α-cristobalite SiO2(101) with a single-silanol density of 4.9 nm⁻², band of the bend of OH bonded to Si (the lower in wavenumber of 2 such; one mode per cell) at the reacting site before the step O-Ru(EtCp)* + N2H4 → O-Ru(NHNH2)* + EtCpH (earlier: Ru(EtCp)(dmpd) binds at O-H and loses dmpd as Hdmpd; dmpd = 2,4-dimethylpentadienyl), simulation cell of 1.6 nm² by rev-vdW-DF2 (remark: not checked against measurements) -> infrared intensity (per cell, field normal to the surface) 5.8 km/mol